ZrGaAuO4 (space group C2/c, monoclinic)
functional: PET-MAD, harmonic, on a structure that the potential relaxed and DFT didn't
MLIP-predicted lowest ω_opt(Γ) (< 0 if imaginary): 55 cm⁻¹
highest Γ-point phonon frequency without LO-TO splitting (machine-learning potential): 761 cm⁻¹
MLIP-predicted frequency of the softest cell-doubling mode (negative for an unstable mode): 31 cm⁻¹
MLIP minimum phonon frequency ω_min (negative if imaginary, otherwise 0): 0 cm⁻¹
upper limit of the phonon spectrum predicted by an ML potential: 770 cm⁻¹
average phonon frequency from a machine-learning interatomic potential: 333 cm⁻¹